First-principles data

VPbO2 [R-3m], +3% [1-100] uniaxial strain, lateral dimensions fixed by DFT-r2SCAN (remark: without LO-TO splitting) => ω_max(Γ) 501 1/cm